## individual In adatom on the (2×1) reconstruction of Ge(100) with all dimer atoms singly H-terminated
r2SCAN+rVV10 results
remark: may depend on the cell and k-mesh
nearest H neighbor distance in the transition-state geometry of the most favorable hop: 2.77 angstrom
elevation above the unadsorbed surface's outermost atom at the activated state of the easiest hop: -0.95 angstrom
Bader charge at the transition state for the most favourable hop: 0.53 e
abs(ms) of the adatom from Hirshfeld partitioning, saddle point of the lowest-barrier hop: 0.00 Bohr magnetons